Calculations on tetragonal MgCa3Se4 (P4/mmm) with HSEsol yield a V/N of 24.2 Å3/atom. With r2SCAN meta-GGA, we obtain for the (100) surface of Cs2CdSnTe4 (I-4) a surface energy γ of 0.21 J m-2. With HSE06 hybrid DFT, we obtain for tetragonal ZnCdMg2S4 (I-42m) a calculated minimum direct band gap of 3.47 eV. With r2SCAN meta-GGA, we obtain for Co3Pd4 (C2/m) a K_0 of 175 GPa. With r2SCAN meta-GGA, we obtain for cubic In3Ca4Li (Im-3m) a V/N of 28.4 Å3/atom. Calculations on rhombohedral TiScN2 (R-3m) (wavelength: 633, thickness: 10) with r2SCAN, for the best-conducting or the mean polarisation yield a ħω_p of the lowest plasmon (most conductive polarisation or polarisation average) of 1.98 eV. Calculations on monoclinic Sc5GeS5 (C2/m) with r2SCAN meta-GGA yield a net spin moment of 0.00 μ_B/atom. Calculations on Sr6SnO8 (Fm-3m) (start: r²SCAN) with G0W0 from r2SCAN yield a minimum over k of E_c(k) − E_v(k) in r2SCAN-based G0W0 of 4.68 eV and an offset of the smallest direct gap above the band gap in G0W0 starting from r2SCAN of 0.06 eV.